compound, symmetry, theory, calculated least direct gap [eV]
K4SiO4, C2/c, DFT-HSE06, 4.64